Compound, System, Functional, Remark, Result
4H-SiC, "As(Si)–N(i) pair, 4H polytype, charge 0, on the Si site with 4 C at 1.89 to 1.90 Å, atom: As with 4 C at 1.88 to 1.93 Å, part of the defect", PBEsol ΔSCF on r2SCAN geometries, such values missed their lab check, ΔEB(As 3d) relative to As_Si (q = +1) -0.75 eV
a-InGaZnO4 (cooling rate 270 K/ps), "Zn atom (bonded to 4 O at 1.92 to 1.97 Å), quenched sample no. 2, free of defects", HSE06 on r2SCAN geometries, "such values missed their lab check; a learned potential made the glass; the sign means little, as η is near 1", ⁶⁷Zn quadrupolar coupling constant C_Q 14.9 MHz
Hf-substituted wurtzite Al0.75Sc0.25N (cation-site fraction 6.25%) with compensating cation vacancies (cation-site fraction 2.08%), "(0001) film, biaxial strain ε = -3%, one Al32Sc12Hf3N48 quasirandom cell, no domain walls", r²SCAN, not checked against measurements, elastic stiffness constant C11 329 GPa; elastic stiffness constant C12 175 GPa; elastic stiffness constant C13 132 GPa; elastic stiffness constant C33 272 GPa; elastic stiffness constant C44 85 GPa
random fcc Cu0.917Ag0.083 alloy with an intrinsic stacking fault on (111), segregation not included, r²SCAN, rough, excess volume of the fault per unit area 0.02 Å
gas-phase Cl-loss channel [BeCl2]⁺ → [BeCl]⁺ + Cl, -, ωB97M-V//ωB97X-D3(BJ), not checked against measurements, dissociation energy at 0 K 2.03 eV
amorphous phase of In-Ga-Zn-O with 2:1:2 cation stoichiometry, "O atom (bonded to 2 In and 2 Ga at 1.88 to 2.56 Å), quenched sample no. 1, free of defects", HSE06 on r2SCAN geometries, such values missed their lab check; a learned potential made the glass, C_Q (e²qQ/h) of ¹⁷O 4.38 MHz
B-doped wurtzite GaN with B on 8.33% of cation sites, "(0001) film, εxx = εyy = -3%, single SQS cell (Ga44B4N48)", r2SCAN+rVV10, not checked against measurements; functionals disagree widely, electromechanical coupling coefficient k_t² 0.0 %
gas-phase reaction SiH3Br → SiH3 + Br, -, CCSD(T)//PBE0-D3(BJ), -, enthalpy of bond dissociation at 298 K 381.0 kJ mol⁻¹
bare C54-TiSi2(001) versus amorphous HfO2 with 6.7 OH per nm², "initial uptake of tetrakis(dimethylamido)hafnium after the inhibitor butanal (100 Pa; a full layer wherever it stays), precursor at 10 Pa", transition-state theory on r2SCAN+rVV10 (no better than guessing on published processes), "this method missed its lab check on sticking probabilities; first steps on ideal surfaces, not a film's selectivity; one patch of a glass that a learned potential made; the slab has a lower form; this approach missed its lab check on selectivity; uptake on HfO2 is rough; uptake on TiSi2(001) is rough", "decades of uptake selectivity, TiSi2(001) over HfO2, at 150 °C -12.7; decades of uptake selectivity, TiSi2(001) over HfO2, at 250 °C -12.4"
"SiO2 on strain-free, (001)-oriented Si0.75Ge0.25", Ge atom (bonded to 1 H at 1.52 Å and 3 Si at 2.41 to 2.42 Å; 0.6 Å into the Si0.75Ge0.25 from the interface) in a stack, r2SCAN ΔSCF on HSE06 geometries, atoms' shifts narrowly missed their lab check; one small model of the interface; the alloy is an ordered stand-in, Ge 2p chemical shift from the average binding energy in the bulk-like region of the Si0.75Ge0.25 0.21 eV
MoOCl4 + B → MoOCl3 + BCl reaction with all species adsorbed on Mo(110), -, harmonic transition-state theory on rev-vdW-DF2, "this method missed its lab check on barriers; the barrier may be far too high, as the path may not begin at the reactant's lowest pose", "base-10 logarithm of the per-site forward rate constant in s⁻¹ at 200 °C and unit coverages 5.1; base-10 logarithm of the per-site forward rate constant in s⁻¹ at 300 °C and unit coverages 6.5; base-10 logarithm of the per-site forward rate constant in s⁻¹ at 400 °C and unit coverages 7.4; log10 of the site-normalized backward rate constant in s⁻¹ at unit coverages, 300 °C 2.8"
reaction Al(N(CH3)2)(C2H5)2* → Al(N(CH3)2)(C2H5)* + C2H5* on Al-terminated Al3Ti(110), -, harmonic transition-state theory on optB88-vdW//rev-vdW-DF2, the same calculation in rev-vdW-DF2 missed its lab check on barriers; the saddle is mainly another motion than the bond's breaking, "log10(kf/s⁻¹) at 200 °C 9.3; log10(kf/s⁻¹) at 300 °C 9.7; log10(kf/s⁻¹) at 400 °C 10.0; log10 of the site-normalized backward rate constant in s⁻¹ at unit coverages, 300 °C 7.7; log10 of the reactive uptake coefficient per gas-surface collision at T = 300 °C 0.0"
amorphous phase of In-Ga-Zn-O with 1:3:6 cation stoichiometry, "Ga atom (neighbours O at 1.85, 1.91 and 1.91 Å; H at 1.60 Å; nearest metal Zn at 2.84 Å; 1.6 Å from the defect) at an O vacancy holding one H (charge +1; as H on metal; the missing O was bonded to 1 Ga and 3 Zn; nearest metals Ga at 1.7 Å, Zn at 2.1 Å, Zn at 2.4 Å, Zn at 2.8 Å and Zn at 3.3 Å)", LAK on r2SCAN geometries, such values missed their lab check; a learned potential made the glass, ⁷¹Ga quadrupole coupling C_Q (eQV_zz/h) -11.2 MHz; ηQ 0.37
amorphous In-Zn oxide (In:Zn = 5:1), "O atom (bonded to 4 In at 2.08 to 2.59 Å), defect-free, quenched sample 1", HSE06 on r2SCAN geometries, such values missed their lab check; a learned potential made the glass, C_Q (e²qQ/h) of ¹⁷O -4.50 MHz
"adsorbed MoOCl2 on tetragonal MoSi2(112) (Si termination, 12.1 O/nm² preadsorbed)", surface cell area 1.24 nm², RPBE//rev-vdW-DF2, "the same calculation in rev-vdW-DF2 missed its lab check on clean surfaces; the surface itself rearranges; the layer rearranges into a higher form than its reference, and a lower one may exist; an adsorbed state may be short-lived; the layer has a lower arrangement that the search missed; may include a further rebuilding of the surface", binding energy to the surface (negative if bound) 0.52 eV; adsorption energy difference from the bare surface (positive if weaker) 3.10 eV
bare TiN(100), "reaction [C5H7O2]* + RuCp2 → C5H5* + [C5H7O2]Ru(C5H5)* (RuCp2 = bis(cyclopentadienyl)ruthenium) at a full inhibitor layer of acetylacetone (enol) (bound by Hacac → C5H7O2* + ½ H2; 3.4 per nm²), less one molecule per cell,, 1.78 nm² cell, gas at 10 Pa", transition-state theory on r2SCAN+rVV10, "not checked against measurements; from a constrained structure, not a true saddle; the final products' energy is unknown; with estimated vibrations", "base-10 logarithm of the per-site net rate in s⁻¹ at 150 °C, assuming no competing reactions -53.3; base-10 logarithm of the per-site net rate in s⁻¹ at 250 °C, assuming no competing reactions -43.1; base-10 logarithm of the per-site net rate in s⁻¹ at 350 °C, assuming no competing reactions -36.1"
an isolated pair of neutral Ca and Cr atoms, "lowest electronic state found, spin-unrestricted", scalar-relativistic Hartree-Fock, unlike r2SCAN's, net number of unpaired electrons at 1.1 Å 2; net number of unpaired electrons at 1.2 Å 4; net number of unpaired electrons at 1.3 Å 4; net number of unpaired electrons at 1.4 Å 4; net number of unpaired electrons at 1.5 Å 6; net number of unpaired electrons at 1.6 Å 6
single adatom of Cu on Ru(0001) with one quarter of its top-layer sites taken by Zr, -, transition-state theory on PBEsol with r2SCAN+rVV10's prefactor, not checked against measurements; the added element's arrangement is assumed, jump rate per path along the easiest diffusion direction at 25 °C 7.1 s⁻¹; jump rate per path along the easiest diffusion direction at 100 °C 1600 s⁻¹; jump rate per path along the easiest diffusion direction at 250 °C 810000 s⁻¹; jump rate per path along the easiest diffusion direction at 400 °C 2.5e+07 s⁻¹
amorphous phase of In-Ga-Zn-O with 3:1:1 cation stoichiometry, "O atom (bonded to 2 In, 1 Ga and 1 Zn; 2.92 Å from the defect) at interstitial H (charge -1; as H on metal; nearest metals In at 1.7 Å, In at 2.1 Å, In at 3.1 Å, In at 3.5 Å and Ga at 4.0 Å)", r²SCAN, such values missed their lab check; a learned potential made the glass; usually not the lowest form at this charge; includes a lasting rearrangement of the glass, C_Q (e²qQ/h) of ¹⁷O -2.10 MHz; ηQ 0.78
oxygen vacancy near the a-Al2O3/a-InGaZnO4 interface, "2.4 Å into the amorphous InGaZnO4 from interface 1, total charge +2, reaction: H in the O vacancy + H on a nearby anion → the vacancy + H2", r2SCAN + harmonic transition-state theory, "one path at one site in one model; the reactants have a lower arrangement; only H's modes are counted, with one too many at the saddle; no tunnelling; not checked against measurements", kH/kD for the forward reaction at 125 °C 2.0; kH/kD for the forward reaction at 400 °C 1.4
La-doped wurtzite Ga0.75Sc0.25N with La on 12.5% of cation sites, "no applied stress, one SQS realization with cell contents Ga30Sc12La6N48", r2SCAN+rVV10, this method missed its lab check, "basal-plane high-frequency permittivity ε∞,11, 3 ∥ c 6.21; ε∞,∥ 6.36"
gas-phase dissociative ionization e⁻ + V(OiPr)3 → V(OiPr)2 + OiPr⁺ (rearranged) + 2 e⁻, -, r2SCAN-D4//ωB97X-D3(BJ), not checked against measurements, reaction threshold energy from thermochemistry at 0 K 9.24 eV
free pair of neutral vanadium and xenon atoms, "lowest-lying state found, classical elastic scattering, repulsive part of the interaction, V initially at rest, vs. Xe lab kinetic energy", scalar-relativistic r2SCAN, not checked against measurements, nuclear stopping cross section per target atom at a projectile energy of 358 eV 698 eV Å²; nuclear stopping cross section per target atom at a projectile energy of 1073 eV 1270 eV Å²; nuclear stopping cross section per target atom at a projectile energy of 3577 eV 2160 eV Å²; nuclear stopping cross section per target atom at a projectile energy of 10732 eV 3340 eV Å²
anatase (TiO2), "Cu(Ti) defect, charge -1, spin 1, about D2d symmetry, nucleus: Ti with 6 O at 1.87 to 1.98 Å, 3.74 Å from the atom with the most spin, mean of 4 alike", r2SCAN on HSE06 geometries, -, Voronoi spin population of the atom 0.019 electrons
N segregant at the Ta-terminated Cu(111)/WC-type TaN(0001) coincidence interface, "1 solute per 0.66 nm², 4:3 surface unit cell match, twist angle 30°, TaN strain -0.6% and -0.6%", RPBE, "the same calculation in r2SCAN missed its lab check; an idealized interface, with no sites tried inside the TaN; the conductor would break within itself first", "Rice-Wang embrittlement energy per solute atom, signed negative for embrittlers and positive for cohesion enhancers, solute ending up on the Cu fracture surface 2.06 eV"
regular As-As bond near the Al2O3/As-terminated GaAs(001) interface, "1.0 Å into the GaAs from interface 1, the upper As-terminated (001) face of GaAs against Al2O3, total charge 0, reaction: As-As + H2O → As-OH + H-As", RPBE + transition-state theory with a kT/h prefactor, "one path at one site in one model; an end point may not be fully relaxed; more than one step, with one saddle converged; not checked against measurements", "order of magnitude, log10(k/s⁻¹), of the forward rate with zero-point vibrational energy correction at 125 °C -4.1; order of magnitude, log10(k/s⁻¹), of the forward rate with zero-point vibrational energy correction at 400 °C 3.1; log10 k_−1 (k_−1 in s⁻¹, reverse step, ZPE-corrected) at 125 °C 9.3; log10 k_−1 (k_−1 in s⁻¹, reverse step, ZPE-corrected) at 400 °C 11.0"
surface-chlorinated monoclinic HfO2(-111) (Cl coverage: 9.2 atoms/nm²), "reaction Hf(acac)3* + Cl* + Hacac(g) → Hf(acac)4* + HCl(g) at a top Hf atom (originally bonded to 4 O and 3 Cl), 1.31 nm² surface cell", RPBE//r2SCAN+rVV10, not checked against measurements; a state may be metastable; crowded by its periodic images; includes the strain of a crowded layer; may include a rearrangement of the surface, ΔE_rxn for the ligand-uptake step 0.60 eV
a-GaZnO (Ga:Zn = 1:1), "O atom (bonded to 2 Ga and 1 Zn; 2.91 Å from the defect) at an O vacancy holding one H (charge -1; as H on metal; the missing O was bonded to 2 Ga and 1 Zn; nearest metals Ga at 1.9 Å, Zn at 1.9 Å, Ga at 2.4 Å, Zn at 3.2 Å and Ga at 3.3 Å)", r²SCAN, "not checked against measurements; a learned potential made the glass; metals trap two of the electrons, and in HSE06 such forms are almost never as stable as charge +1; without the cell's charged background, about 0.2 eV higher per unit of positive charge; with the core hole its sign may differ", initial-state O 1s core-level binding energy shift relative to the O average in the defect-free film -0.39 eV; initial-state ΔBE(O 1s) vs. the same atom without the defect -0.12 eV
a-SiO2 with an OH site density of 4.1 sites/nm², "reaction APTES → C9H22NO3Si* + H* (by N-H scission, opening one of the surface's Si-O bonds; APTES = (3-aminopropyl)triethoxysilane), 1.45 nm² supercell", r2SCAN+rVV10, not checked against measurements; one patch of a glass that a learned potential made; the slab has a lower form, adsorbed-product state energy with respect to the isolated reactants -1.40 eV
gas-phase reaction Al(C2H5)Cl2 → AlHCl2 + C2H4, -, CCSD(T)//PBE0-D3(BJ), the same calculation in ωB97M-V missed its lab check, reaction enthalpy at 298 K 123.7 kJ mol⁻¹
β-Si3N4, "Al(Si)–O(i) pair, charge 0, spin 1/2, about C1 symmetry, nucleus: Si with 4 N at 1.71 to 1.81 Å, 2.67 Å from the atom with the most spin", PBEsol on HSE06 geometries, -, Voronoi spin population of the atom 0.010 electrons
H_i in a-In-Ga-Zn-O (In:Ga:Zn = 3:2:1), "174-atom supercell, sample 8", HSE06 (relaxed in HSE06), a learned potential made the glass; not checked against measurements; the RPA puts such levels lower in energy, "conduction band minimum minus the (+1/-1) transition level from the lowest formation energy over sites in each charge state (only the hydride included for -1) -0.66 eV; CTL (+1/-1) depth from the CBM, most stable site at each charge -0.46 eV"